Simulation summary

crystal	space group	system	theory	remark	result	experimental value
Li₂MnCl₄	No. 121	spins 120° spiral	PBEsol	-	mean distance to the nearest neighbour 2.339 Å	-
WVSe₄	No. 35	-	PBEsol+DMFT	-	largest lasting moment of a d shell in the paramagnet 0.399 μB; largest instantaneous moment of a d shell 1.856 μB; mass enhancement of the quasiparticles 1.286	-
Co₅Pd₂	No. 12	-	r2SCAN	-	net magnetic moment 1.4 μB per atom	-
TiO₂	No. 180	-	HSE06	-	calculated band gap 5.1 eV	TiO2 (phase not stated): band gap = 3.2 eV
Ba₃Sr₃Ir₃Al₂Ga	No. 8	-1.6% uniaxial strain along [010]	r2SCAN+D3(BJ)-ATM+SOC	-	density of states within about 0.4 eV of the Fermi level 0.758 states/eV per atom	-
CdMg3O4	Pmm2	-	MACE-MPA-0 (machine-learned potential)	-	formation energy -2.3 eV per atom	-
Sr₄CuAuBi₂	No. 123	-	optB88-vdW	-	formation energy -0.8 eV per atom	-
Mn₆CO₂	No. 162	at 10 GPa	PBEsol	-	density of states within about 0.2 eV of the Fermi level 0.975 states/eV per atom; spin polarisation near the Fermi level 21.87 %; shear modulus (Hill average) 81.24 GPa; Young's modulus (Hill average) 215.0 GPa; elastic constant C11 286.6 GPa; elastic constant C12 145.0 GPa	-
Mn6PtAl	Pm-3	-	BLYP	doubtful: it includes the strain energy of another functional's geometry	formation energy 0.1 eV per atom	-
TiCoB₂	No. 14	-	PET-OMat-S (machine-learned potential)	-	volume 9 Å³ per atom	-
1T-NbSe₂	No. 164	-	r2SCAN+rVV10	-	density of states within about 0.2 eV of the Fermi level 0.596 states/eV per atom; mean Fermi velocity 4.580 10⁵ m/s	-
C₈H₇NSe₂	No. 4	-	r2SCAN+D4	-	mean electron effective mass 8.11 electron masses	-
C₄H₂N₂Se₄	No. 14	at 4.5 GPa	r2SCAN+rVV10	-	density of states within about 0.4 eV of the Fermi level 0.249 states/eV per atom	-
Sc₄Po₃Te	No. 221	-	HSE06	-	volume 27 Å³ per atom	-
AuS2Cl	C2221	-0.5% uniaxial strain along [100]	HSE06+D3	doubtful: the k-points may have missed a band edge, or a crossing of bands	calculated band gap 1.7 eV	-
Ga₆N₂P₃Sb	No. 6	-	HSE06	-	density of states within about 0.4 eV of the Fermi level 0.059 states/eV per atom	-
C38H22	P21/c	at 1 GPa	rVV10	doubtful: two programs disagree under rVV10	hole mass (harmonic mean over directions) 2.665 m_e	-
Ag₃GeF₇	No. 160	+1.5% uniaxial strain along [11-20]	PBEsol	-	energy relative to the unstrained cell 0.292 meV/atom; uniaxial stress, positive in tension 0.487 GPa	-
15R-SiC	-	-	BLYP	-	hole mass (harmonic mean over directions) 0.635 m_e	SiC (alpha, wurtzite, P63mc): hole mass = 1 m_e (300 K)
beta-acetonitrile (C2H3N)	Cmc21	-	HSE06+D3	-	calculated band gap 8.2 eV	-
Ag2Au6GeSb	C2	-	HISS	-	volume 18 Å³ per atom	-
MgAgPt₃Si	No. 160	-	optB86b-vdW	-	density of states within about 0.2 eV of the Fermi level 0.293 states/eV per atom	-
BeK₂F₄	No. 121	-	r2SCAN	-	onset of strong absorption (10 per μm) 8.706 eV; reflectance at 589 nm 2.126 %; refractive index at 589 nm 1.341; extinction coefficient at 589 nm 0.000; refractive index at 193 nm 1.408; extinction coefficient at 193 nm 0.000	-
SrBi₂O₄	No. 12	-	LDA	doubtful	hole mass (harmonic mean over directions) 2.034 m_e	-